First-principles data

## Ba2TiO4 (barium orthotitanate) (space group Fmm2, orthorhombic)
r2SCAN results
maximum longitudinal piezoelectric stress coefficient e: 5.12 C m⁻²
largest longitudinal piezoelectric strain constant d_33*: 59.0 pC/N
peak longitudinal piezo voltage constant g: 72.8 mV m/N
orientation-optimized shear piezoelectric coefficient: 120.3 pC/N
piezoelectric d coefficient for hydrostatic loading: 28.3 pC/N
maximum piezoelectric coupling k² of a plate's thickness-extension mode: 28.7 %

## LiAlI4 (lithium tetraiodoaluminate) (space group P-42c, tetragonal)
LDA results
maximum longitudinal piezoelectric stress coefficient e: 0.07 C m⁻²
maximum piezoelectric coupling k² of a plate's thickness-extension mode: 0.5 %